Calculated properties

amorphous InGaZnO4, Ga atom (bonded to 4 O at 1.80 to 1.87 Å), defect-free, quenched sample 3 | r2SCAN with semicore states (remark: such values missed their lab check; a learned potential made the glass) | ⁷¹Ga quadrupole coupling C_Q (eQV_zz/h) 17.9 MHz
gaseous SnEtCl3, name: trichloro(ethyl)tin | r2SCAN-D4//ωB97X-D3(BJ) (remark: not checked against measurements) | ionisation energy (vertical) 10.18 eV | IP_ad 9.57 eV | E(neutral) − E(anion) with both at the neutral equilibrium geometry 0.35 eV | AEA 1.89 eV | vertical electron detachment energy of the anion 3.09 eV
bare Cu(111) versus methylated amorphous SiO2 (a model of SiOCH), with 2.8 Si-CH3 and 1.4 OH per nm², initial uptake of bis(ethylcyclopentadienyl)ruthenium after the inhibitor methanesulfonic acid (100 Pa; a layer with a one-molecule gap in each cell wherever it stays, which leaves SiOCH with none), precursor at 10 Pa | transition-state theory on r2SCAN+rVV10 (no better than guessing on published processes) (remark: this method missed its lab check on sticking probabilities; first steps on ideal surfaces, not a film's selectivity; one patch of a glass that a learned potential made; the slab may have a lower form; this approach missed its lab check on selectivity; uptake on Cu(111) is rough; uptake on SiOCH may be too high) | log10 uptake rate on Cu(111) minus log10 uptake rate on SiOCH at 250 °C 6.2
Ce-alloyed polar Pca2₁ HfO2 with Ce on 18.8% of cation sites, σ = 0, Hf26Ce6O64 SQS (one configuration), monodomain, direction 1 = longest axis, direction 3 = +P defined from the fluorite structure | LDA (remark: not checked against measurements) | C11 381 GPa | C22 405 GPa | C33 394 GPa | C23 153 GPa | C13 141 GPa | C12 167 GPa
beta-trisilicon tetranitride, O(i)–H(i) complex, total spin moment of 0 μB in the +1 charge state and 1 μB in the 0 charge state | HSE06 (remark: one charge is never the lowest (negative U); the carrier changes its orbital on the way; from an extrapolated curve; such barriers missed their lab check, and real ones can be far lower) | classical barrier to electron trapping by the defect in charge state +1, from configuration-coordinate curves 0.02 eV | nonradiative electron capture barrier in the Marcus approximation, charge state +1 before capture 0.13 eV | Marcus-theory energy barrier to hole capture, initial charge 0 0.30 eV
the reaction Mo(NO)* → Mo* + NO* on Mo(110) | harmonic transition-state theory on rev-vdW-DF2 (remark: this method missed its lab check on barriers; a ligand is bound by another atom than usual) | lg(k_fwd/s⁻¹) at 200 °C 7.3 | lg(k_fwd/s⁻¹) at 300 °C 8.3 | lg(k_fwd/s⁻¹) at 400 °C 9.0
MoP (molybdenum monophosphide) (#187), free-standing 1.56 nm diameter [0001] nanowire, 42 atoms per unit cell, composition Mo21P21 | r2SCAN (remark: this method missed its lab check on elements' work functions; magnetic here, unlike the bulk, perhaps spuriously) | WF 4.53 eV
gaseous Mo(CO)3(CNMe), name: tricarbonyl(methyl isocyanide)molybdenum | binary-encounter-Bethe (BEB) theory on Hartree-Fock orbitals with an ωB97M-V threshold (remark: not checked against measurements; Hartree-Fock's electronic state may differ from DFT's) | maximum total electron-impact ionization cross section 20.1 Å² | peak position of the electron-impact ionization cross section 82 eV
NiRhP (#189), geometry optimized at the r²SCAN level | PBEsol | (ρ₀λ)_a, constant mean free path 17.7 ×10⁻¹⁶ Ω m² | ρλ along the c axis at constant λ 17.8 ×10⁻¹⁶ Ω m² | ρ×λ figure of merit (constant mean free path, from the isotropic average of the conductivity tensor) 17.7 ×10⁻¹⁶ Ω m²
•C≡Si_3 centre near the polar-face 4H-SiC/SiO2 interface, 0.8 Å into the 4H-SiC from interface 2, the C face, (000-1), of 4H-SiC against SiO2, total charge 0, reaction: C• + NH3 → C-NH2 + H | RPBE + transition-state theory with a kT/h prefactor (remark: one path at one site in one model; not checked against measurements) | base-10 logarithm of the zero-point-corrected forward rate in s⁻¹ at 125 °C -25.4 | base-10 logarithm of the zero-point-corrected forward rate in s⁻¹ at 400 °C -9.5 | log10(k_reverse [s⁻¹]) at 125 °C, incl. ZPE 1.1 | log10(k_reverse [s⁻¹]) at 400 °C, incl. ZPE 6.2
bare TiN(100), reaction MoCl5 → MoCl4* + Cl* at a full inhibitor layer of butanethiol (bound by BuSH → C4H9S* + ½ H2; 5.6 per nm²), 1.78 nm² cell, gas at 10 Pa | transition-state theory on r2SCAN+rVV10 (remark: not checked against measurements; from a constrained structure, not a true saddle; other bonds change too; the inhibitors move aside, over an unknown barrier; the reference layer relaxed to a lower form; the top may be a constrained point on the way into the layer; with estimated vibrations) | log10(k_rev/s⁻¹) at 400 °C -0.4
polar orthorhombic (Pca21) Hf0.5Zr0.5O2, (001) film at -1% biaxial strain, one quasi-random Hf16Zr16O64 cell, uniform polarization reversal with the polar and spacer layers swapping roles | HSE06 on r2SCAN+rVV10 geometries (remark: not checked against measurements) | ΔE_sw (switching barrier) 61.1 meV per formula unit
(010)-oriented NiSi with a bare surface (Pnma axes, b shorter than a and c), etch step CCl4(g) → CCl2 (on 2 Ni) + 2 Cl (each on 1 Si), where the CCl2 is held only through its Cl, with no bond from its C to the surface (CCl4 breaking its C-Cl bond), 1.13 nm² surface cell | rev-vdW-DF2//r2SCAN+rVV10 (remark: not checked against measurements; the surface is metastable, as it has a lower form) | activation energy from the adsorbed state 0.12 eV | transition-state energy relative to the separated reactants -0.50 eV | largest cumulative energy rise between any state and a later one on the reaction pathway 0.12 eV
the aqueous equilibrium [In(H2O)6]³⁺ + C3H3N2⁻ ⇌ [In(C3H4N2)(OH)(H2O)4]²⁺ + H2O, ligand, in any protonation state: pyrazole | PBE0-D3(BJ)/SMD//B3LYP-D4 with no outer waters (remark: the same calculation in ωB97M-V/SMD missed its lab check; the method's mean absolute error on like measurements is 8.8 log units) | log stability constant (log₁₀ K) at 25 °C 25.0
bare Ru(0001), surface Ru atom (bonded to 9 Ru, and to Br of the adsorbate; level with the adsorbate-free surface's top heavy atom; one of 3 alike) beside adsorbed atomic Br, coverage 0.99 per nm² | r2SCAN ΔSCF on r2SCAN+rVV10 geometries | Ru 3d5/2 binding energy (referenced to the Fermi level, calibrated to one measured line) 279.71 eV | XPS chemical shift of Ru 3d5/2 from the substrate component -0.29 eV | initial-state contribution to the substrate-referenced ruthenium 3d5/2 binding-energy shift -0.23 eV | ΔBE_final(Ru 3d5/2) vs. substrate peak -0.06 eV
nickeline (nickel monoarsenide) (#194), geometry optimized at the r²SCAN level | PBEsol + Boltzmann transport with a constant relaxation time (remark: the same calculation in r2SCAN missed its lab check on Hall coefficients for a constant mean free path; the lattice has imaginary phonons at 295 K in one or more functionals; the mean Hall coefficient's sign depends on the scattering that is assumed) | low-field Hall coefficient R_0 for H ∥ a at T = 295 K 0.323 ×10⁻¹⁰ m³/C | R_H (ordinary, B → 0, B ∥ c, T = 295 K, negative if electron-like) -0.587 ×10⁻¹⁰ m³/C | 295 K ordinary Hall coeff. (low field, avg. over directions, − for electrons, + for holes) 0.020 ×10⁻¹⁰ m³/C